Computed values

HSE06 predicts that the (100) surface of SrPd4Bi2 [P42/mnm] (12.3 Å film) (remark: doubtful) has a D(E) averaged from about 0.2 eV below to about 0.2 eV above EF of 0.450 states/eV per atom.

r2SCAN gives a neutral Ag vacancy (site 8 of 8) in AuAg12In2Sn [P4mm] (32-atom cell) an average outward relaxation of the first-neighbor shell around the defect of -0.030 Å and a maximum host-atom displacement of 0.052 Å.

r2SCAN gives a neutral Sn vacancy (next to 6 Ca and 3 Sr) in SrCaSn [P31m] (27-atom cell) an average outward relaxation of the first-neighbor shell around the defect of 0.007 Å and a maximum host-atom displacement of 0.077 Å.

r2SCAN gives a neutral Sn vacancy in Mg5Sn2 [C2/c] (28-atom cell) a D(E) averaged from about 0.4 eV below to about 0.4 eV above EF of 0.347 states/eV per atom.

optPBE-vdW gives BaIrO3 [C2/c] (remark: doubtful: it includes the strain energy of another functional's geometry) a formation energy per atom of -1.80 eV atom⁻¹.

HSE06 predicts that Te substituting for Bi in Cs2LiBi [Cmcm] (1 in 8) has an energy of substitution of -0.94 eV.

MS-PBEl predicts that the (110) facet of NbRh2Al3 [P4/mmm] (10.4 Å film) has a work function Φ of 4.48 eV.

r²SCAN+D3(BJ) predicts that S substituting for Br in Li4CuNBr2 [Immm] (1 in 10) has a theoretical largest Eg near the Fermi energy of 1.560 eV and a theoretical highest occupied to lowest unoccupied eigenvalue gap of 0.000 eV.

PBEsol+DMFT predicts that Ca substituting for Nb (4-fold site) in Ba2Nb5O9 [P4/mmm] (1 in 10) has a largest lasting magnetic moment of any d shell in the paramagnetic regime of 0.221 μB and a maximum equal-time d-shell moment of 1.576 μB.

WC predicts that BeCdGe2As4 [I-4] (remark: doubtful: it includes the strain energy of another functional's geometry) has an energy of mixing ΔE_mix (reference states: CdGeAs2 and BeGeAs2, both in space group I-42d) of 33.52 meV per atom.

SevenNet-0 (machine-learned potential) gives neutral antisite Hf on the Pt sublattice in Hf2Pt2AlSb [Fdd2] (24-atom cell, from the pure elements) a formation energy E_f of 4.47 eV.

LDA predicts that the (001) facet of monoclinic NaSbS2 (14.2 Å film) (remark: doubtful: it includes the strain energy of another functional's geometry) has a surface energy σ of 0.32 J/m².